Calculated properties

With PBE0, we obtain for CaZn₇O₈ (space group No. 156) (under biaxial strain of +1.5% in the (101̄0) plane) a theoretical band-gap energy of 3.42 eV.

Calculations on TaNbRh4Al6 (space group I4/mmm) with r²SCAN+rVV10+SOC yield a theoretical band-gap energy of 0.00 eV.